Computed values

trigonal NiGe4 in P3_121, #152 / PBEsol+DMFT / largest lasting magnetic moment of any d shell in the paramagnetic regime: 0.051 μ_B / largest equal-time local magnetic moment of any d shell: 1.001 μ_B / quasi-particle mass in units of the bare band mass: 1.068
Co4RhNi in P-6m2 / PBEsol+DMFT / largest lasting magnetic moment of any d shell in the paramagnetic regime: 0.822 μ_B / largest equal-time local magnetic moment of any d shell: 1.633 μ_B / quasi-particle mass in units of the bare band mass: 2.144